r2SCAN gives Ba2Zn7Ga (P-4m2) a states at the Fermi level per eV per atom of its element (Ba 5d) of 1.26, a states at the Fermi level per eV per atom of its element (Zn 3d) of 0.008, a states at the Fermi level per eV per atom of its element (Ga 4s) of 0.060 and a states at the Fermi level per eV per atom of its element (Ga 4p) of 0.68.

r2SCAN gives cubic intermetallic Mn$_{12}$Fe$_{17}$ (I-43m) a states at the Fermi level per eV per atom of its element (Mn 3d) of 0.61 and a states at the Fermi level per eV per atom of its element (Fe 3d) of 0.69.

r2SCAN predicts that tetragonal C1 Ge2 Sc4 (I4/mmm) has a states at the Fermi level per eV per atom of its element (Sc 3d) of 0.11, a states at the Fermi level per eV per atom of its element (Ge 4s) of 0.002, a states at the Fermi level per eV per atom of its element (Ge 4p) of 0.040 and a states at the Fermi level per eV per atom of its element (C 2p) of 0.015.

r2SCAN gives hexagonal lanthanum palladium boride LaPd$_{4}$B (P6/mmm) a states at the Fermi level per eV per atom of its element (La 5d) of 0.40, a states at the Fermi level per eV per atom of its element (La 4f) of 0.047, a states at the Fermi level per eV per atom of its element (Pd 4d) of 0.15 and a states at the Fermi level per eV per atom of its element (B 2p) of 0.29.

r2SCAN predicts that LaWN3 (Amm2) has a states at the Fermi level per eV per atom of its element (La 5d) of 0.021, a states at the Fermi level per eV per atom of its element (La 4f) of 0.017, a states at the Fermi level per eV per atom of its element (W 5d) of 0.047 and a states at the Fermi level per eV per atom of its element (N 2p) of 0.079.

r2SCAN+rVV10 gives SnTeSe4 (P2/m) a states at the Fermi level per eV per atom of its element (Sn 5s) of 0.011, a states at the Fermi level per eV per atom of its element (Sn 5p) of 0.002, a states at the Fermi level per eV per atom of its element (Te 5s) of 0.029, a states at the Fermi level per eV per atom of its element (Te 5p) of 0.001 and a states at the Fermi level per eV per atom of its element (Se 4p) of 0.054.

r2SCAN gives Ca2RhIrSi2 (Ibam) a states at the Fermi level per eV per atom of its element (Ca 3d) of 0.50, a states at the Fermi level per eV per atom of its element (Rh 4d) of 0.24, a states at the Fermi level per eV per atom of its element (Ir 5d) of 0.27 and a states at the Fermi level per eV per atom of its element (Si 3p) of 0.30.

r2SCAN predicts that orthorhombic calcium platinum germanide Ca$_{2}$Pt$_{4}$Ge$_{3}$ (Cmce) has a states at the Fermi level per eV per atom of its element (Ca 3d) of 0.29, a states at the Fermi level per eV per atom of its element (Pt 5d) of 0.30, a states at the Fermi level per eV per atom of its element (Ge 4s) of 0.083 and a states at the Fermi level per eV per atom of its element (Ge 4p) of 0.41.